{"compound": "monoclinic FeCr2Se4 (010)", "space_group": "C2/m", "system": "3.6 Å slab", "method": "DFT-r2SCAN", "E_surf [J/m²]": 0.54}
{"compound": "AgInBi", "space_group": "F-43m", "system": "(110) surface, 12.0 Å film", "method": "r2SCAN+SOC", "E_surf [J/m²]": 0.40}
{"compound": "rhombohedral Mn3Ga4 (0001)", "space_group": "R-3m", "system": "19.5 Å slab", "method": "HISS", "remark": "doubtful: it includes the strain energy of another functional's geometry", "E_surf [J/m²]": 1.09}
{"compound": "rhombohedral Mg3VRh4 (10-10)", "space_group": "R-3m", "system": "5.0 Å slab", "method": "HISS", "remark": "doubtful: it includes the strain energy of another functional's geometry", "E_surf [J/m²]": 2.06}
{"compound": "rhombohedral Ru3PtAl4 (11-20)", "space_group": "R-3m", "system": "6.3 Å slab", "method": "PET-MAD-S 1.6 (machine-learned potential)", "E_surf [J/m²]": 2.43}
{"compound": "orthorhombic Rh2Sn (110)", "space_group": "Pnma", "system": "6.7 Å slab", "method": "DFT-HSE06", "remark": "doubtful: it includes the strain energy of another functional's geometry", "E_surf [J/m²]": 1.76}
{"compound": "Ti3MoRh2", "space_group": "P-3m1", "system": "(10-10) surface, 11.3 Å film", "method": "DFT-PBEsol", "E_surf [J/m²]": 2.80}
{"compound": "rhombohedral Fe3Ni5 (11-20)", "space_group": "R3m", "system": "4.9 Å slab", "method": "EAM (force field)", "E_surf [J/m²]": 1.87}
{"compound": "triclinic TaNb3Mo (010)", "space_group": "P-1", "system": "10.3 Å slab", "method": "HISS+SOC", "remark": "doubtful: it includes the strain energy of another functional's geometry", "E_surf [J/m²]": 2.67}
{"compound": "MnPtCu2", "space_group": "I4/mmm", "system": "(100) surface, 5.5 Å film", "method": "PET-OMat-S (machine-learned potential)", "E_surf [J/m²]": 1.72}
{"compound": "rhombohedral RuNi2Cu2 (10-11)", "space_group": "R-3m", "system": "8.8 Å slab", "method": "SevenNet-0 (machine-learned potential)", "E_surf [J/m²]": 1.92}
{"compound": "tetragonal Fe4Pt5Ni (110)", "space_group": "P4/mmm", "system": "7.6 Å slab", "method": "DFT-HSE06", "remark": "doubtful: it includes the strain energy of another functional's geometry", "E_surf [J/m²]": 2.00}
{"compound": "Hf2AlC MAX phase", "space_group": "P63/mmc", "system": "(10-10) surface, 11.2 Å film", "method": "DFT-PBEsol", "E_surf [J/m²]": 2.64}
{"compound": "HgZn2SSe2", "space_group": "Imm2", "system": "(010) surface, 4.0 Å film", "method": "DFT-PBEsol", "E_surf [J/m²]": 0.28}
{"compound": "orthorhombic SrSn2Se3 (110)", "space_group": "Pmc2_1", "system": "11.3 Å slab", "method": "DFT-r2SCAN", "E_surf [J/m²]": 0.31}
{"compound": "orthorhombic Ti2BN (100)", "space_group": "Cmcm", "system": "4.7 Å slab", "method": "DFT-r2SCAN", "E_surf [J/m²]": 3.15}